compound & case & functional & minimum adsorbate–surface I–Si distance [Å] \\
\hline
atomic I on mixed-terminated (Co/Si) CoSi(100) pre-dosed with 6.0 I per nm² & 1.17 nm² cell & rev-vdW-DF2 & 2.70 \\